Formula & Symmetry & Case & Theory & Remark & Surface formation energy [J m-2] \\
\hline
BaAu3Bi3 & P63/m & (0001) surface, 7.2 Å film & PET-MAD-S 1.6 (machine-learned potential) & - & 0.36 \\
NbTi2C3 & P-3m1 & (10-10) surface, 5.3 Å film & PET-OMAD-S (machine-learned potential) & - & 3.97 \\
NiPdCo$_2$ & P$\bar{6}$m2 & (11$\bar{2}$0)-oriented surface, film thickness 6.4 Å & r2SCAN meta-GGA & - & 1.97 \\
AlB2 & P6/mmm & (10-11) surface, 10.2 Å film & r2SCAN meta-GGA & - & 1.53 \\
IrRhAl4 & C2/m & (010) surface, 5.4 Å film & MACE-MPA-0 (machine-learned potential) & - & 1.92 \\
ZrGe$_3$ & Cmcm & (001)-oriented surface, film thickness 5.7 Å & DFT-LDA & doubtful: it includes the strain energy of another functional's geometry & 1.38 \\
Cu$_3$Ni$_3$Co & R3m & (11$\bar{2}$0)-oriented surface, film thickness 6.2 Å & EAM (force field) & - & 1.93 \\
Ca$_3$Sr$_2$Ba & P4/mmm & (110)-oriented surface, film thickness 13.0 Å & r²SCAN+SOC & doubtful: the cells may differ in a second way, such as a distortion that only some of them made, so their differences needn't come from the stated change & 0.39 \\